DFT results

## Si-terminated CoSi$_2$(111)/N-terminated TaN(0001) (WC type) coincidence interface with Ta on the Co site, optimal segregation site, A = 0.86 nm² per solute, coincidence lattice of 7:12 surface meshes, azimuthal rotation 10.9°, TaN strained by -2.2% and -2.2%
r²SCAN results
remark: an idealized interface, with no sites tried inside the TaN; a lower structure may exist; the clean interface may be only metastable
shortest Ta-N distance from the solute: 2.00 Å
shortest Ta-Si distance from the solute: 2.50 Å
Bader charge of the Ta solute: 1.56 e
Voronoi volume of the Ta solute: 12.1 Å³